DFT results

Calculations on Tb2C2Te in No. 15 with r2SCAN meta-GGA (remark: without scattering by electrons; metallic, and in good metals electrons carry most of the heat; the lattice part leaves out scattering by electrons, so may be too high) yield a r2SCAN-BTE κl ∥ a at 300 K of 2.76 W/(m K), a lattice contribution to the thermal conductivity along b at 300 K (Boltzmann transport, r2SCAN meta-GGA) of 1.87 W/(m K), a κL along c at 300 K (r2SCAN-BTE) of 2.26 W/(m K), a r2SCAN-BTE orientationally averaged lattice thermal conductivity at 300 K in the isotopically pure limit of 2.36 W/(m K) and a maximum directional lattice thermal conductivity at 300 K from the Boltzmann transport equation with r2SCAN of 2.91 W/(m K).
Calculations on AgIn3Sb2Te2 in P-4m2 with HSEsol yield a volume per atom of 33.4 Å³/atom.
With r2SCAN meta-GGA, we obtain for NdCoSi3 (neodymium cobalt silicide) in No. 107 a rigidity modulus of 77 GPa and a Young modulus of 191 GPa.
Calculations on Ni8Si (nickel silicide) in No. 139 with r2SCAN meta-GGA yield a formation energy of -0.17 eV atom⁻¹.
Calculations on LiBC in No. 140 with HSE06 hybrid DFT yield a calculated Eg^dir of 1.83 eV, a ρ of 1.87 g/cm³ and a decomposition energy ΔEd (compound minus competing phases) of 329 meV per atom.
Calculations on VBaTeO6 in No. 163 with r2SCAN meta-GGA yield a mean free path above which phonons carry half of the heat at 300 K (Boltzmann transport, r²SCAN) of 18.8 nm and a proportion of heat-carrying phonon scattering due to four-phonon interactions in an r2SCAN BTE calculation at 300 K of 5.1 %.
With r²SCAN+DMFT at 600 K with a fixed double counting, we obtain for the Tc-Co-Ga compound TcCo2Ga4 in No. 123 a sensitivity of the electrical resistivity to a factor-of-ten decrease in the assumed scattering rate of 83 %.
With r²SCAN0, we obtain for Zn2Ge3O8 in No. 212 a net spin moment of 0.00 Bohr magnetons per atom.
With HSE06 hybrid DFT, we obtain for cubic pyrochlore Sc2Ge2O7 a calculated energy band gap of 5.63 eV.
With r2SCAN meta-GGA, we obtain for the (1 0 1) surface of CuMg2GaS4 (copper magnesium gallium sulfide) in No. 121 an E_surf of 0.67 J/m².
With r²SCAN+rVV10, we obtain for the (010) surface of BeGeAsP in Cc an ionization energy of 5.41 eV.
Calculations on the (0 0 1) surface of Y4Ga2O (yttrium gallium oxide) in No. 139 with r2SCAN meta-GGA yield an E_surf of 0.92 J/m².